First-principles data

Formula, Space group, Case, Functional, Result
WSeTe, P3m1, "-3.6% biaxial strain in the (0001) plane, other dimensions held", rev-vdW-DF2, mean NN distance 2.603 Å; minimum first-shell coordination distance d_min of W 2.528 Å; d_max from W to its first coordination shell 2.708 Å
NO2SrTa, I4/mcm, on the lattice of SrBiNO2, DFT (PBEsol), mean NN distance 2.249 Å; mean distance d_avg of the 6 nearest atoms from the Ta site 2.105 Å
AlPS2Te2, C2, "+3% biaxial strain in the (001) plane, other dimensions held", PBE+D3(BJ), mean NN distance 2.251 Å; minimum first-shell coordination distance d_min of Te 2.473 Å; d_max from Te to its first coordination shell 2.619 Å
Pb2SSe, -, two-dimensional structure, DFT-LDA, mean NN distance 2.706 Å; z_max − z_min of the atomic positions 2.790 Å; cell length a 5.945 Å; lattice constant b 5.946 Å; mean distance d_avg of the 5 nearest atoms from the Pb site 2.920 Å
AsGa2P2Sb, Imm2, "-3% biaxial strain in the (100) plane, other dimensions held", DFT (PBE), mean NN distance 2.413 Å; minimum first-shell coordination distance d_min of P 2.317 Å; d_max from P to its first coordination shell 2.360 Å
Te2W, -, "two-dimensional structure, -0.75% biaxial strain in its plane", DFT (PBEsol), mean NN distance 2.724 Å; z_max − z_min of the atomic positions 4.176 Å; minimum first-shell coordination distance d_min of W 2.690 Å; d_max from W to its first coordination shell 2.803 Å
HfSi, Cmmm, on the lattice of TiSi, DFT-LDA, mean NN distance 2.600 Å; mean distance d_avg of the 12 nearest atoms from the Hf site 2.699 Å
Ag2MnGeSe4, I-42m, on the lattice of Ag2MnGeTe4, DFT (PBEsol), mean NN distance 2.632 Å; mean distance d_avg of the 2 nearest atoms from the Se site 2.494 Å
AuIn3, P63/mmc, on the lattice of NiIn3, DFT (PBEsol), mean NN distance 2.767 Å; mean distance d_avg of the 8 nearest atoms from the Au site 2.800 Å
S4SnTa, -, "two-dimensional structure, +1% biaxial strain in its plane", DFT (PBEsol), mean NN distance 2.482 Å; z_max − z_min of the atomic positions 2.843 Å; minimum first-shell coordination distance d_min of Ta 2.446 Å; d_max from Ta to its first coordination shell 2.479 Å
O3PbTi, P63/mmc, on the lattice of BaTiO3, DFT (PBEsol), mean NN distance 2.082 Å; mean distance d_avg of the 12 nearest atoms from the Pb site 2.875 Å
AlInO3, R3c, on the lattice of ScAlO3, DFT (PBE), mean NN distance 1.923 Å; mean distance d_avg of the 6 nearest atoms from the In site 2.196 Å